formula	case	theory	remark	log10 of the uptake selectivity for Mo(110) over SiOCH (ratio of rates) at 150 °C	log10 of the uptake selectivity for Mo(110) over SiOCH (ratio of rates) at 250 °C	log10 of the uptake selectivity for Mo(110) over SiOCH (ratio of rates) at 350 °C
bare Mo(110) versus methylated amorphous SiO₂ (a model of SiOCH), with 2.8 Si-CH₃ and 1.4 OH per nm²	initial uptake of bis(ethylcyclopentadienyl)ruthenium after the inhibitor (dimethylamino)trimethylsilane (100 Pa; a full layer wherever it stays), partial pressure of the precursor: 10 Pa	transition-state theory on r2SCAN+rVV10 (no better than guessing on published processes)	this method missed its lab check on sticking probabilities; first steps on ideal surfaces, not a film's selectivity; one patch of a glass that a learned potential made; the slab may have a lower form; this approach missed its lab check on selectivity; uptake on Mo(110) may be too high	19.6	14.7	11.7